Computed values

Compound & Space group & Case & Functional & Result & lab value \\
\hline
(0001) hexagonal close-packed elemental rhodium surface & - & 4.4 Å thick & PBE & vacuum work function 5.1 eV & Rh (Fm-3m): work function = 4.98 eV (thermionic emission) \\
AlCl3 & C2/m & sheet, 1 layer & TPSS & ionization potential (IP) 8.0 eV & - \\
(1 1 0) chalcopyrite magnesium silicon diphosphide surface & I-42d & 8.1 Å thick & PBE & E_vac − E_CBM 4.3 eV & - \\
(11-20) hexagonal lanthanum sesquioxide surface & - & 7.8 Å thick & vdW-DF2 & surface energy 1.2 J/m² & - \\
Pt6GaSn & P4/mmm & - & optB88-vdW & DOS within ~0.4 eV of EF 0.454 states/eV per atom & - \\
CoZnAsBr & R3m & (11-20) surface, 3.5 Å film & PBEsol & mean nearest-neighbour distance 2.338 angstrom; slab thickness between the outermost nuclei 2.370 angstrom; shortest interatomic distance d_min 2.273 angstrom & - \\
ordered In0.25Ga0.25Al0.5As0.5Sb0.5 & Fmm2 & - & HSE06@PBE & calculated bandgap 0.7 eV & - \\
(1 0 0) TeSe surface & C2 & 22.3 Å thick & PBEsol & mean nearest-neighbour distance 2.613 angstrom; slab thickness between the outermost nuclei 20.36 angstrom; shortest interatomic distance d_min 2.530 angstrom & - \\